First-principles data

Formula, Symmetry, Method, min. Pt–1NN distance [angstrom], Longest Pt bond length in the first coordination shell [angstrom]
AlCuPt2, P2/m, r2SCAN meta-GGA, 2.613, 2.863
Au2PtLa, C2/c, r2SCAN meta-GGA, 2.744, 3.120
Pt2NbS4Se2, C2/m, r2SCAN+D3(BJ), 2.369, 2.560
Ni3PtGe4, Pm, r2SCAN meta-GGA, 2.432, 2.898
Pt2Ta2HfS10, C2/m, r2SCAN+D3(BJ), 2.372, 2.412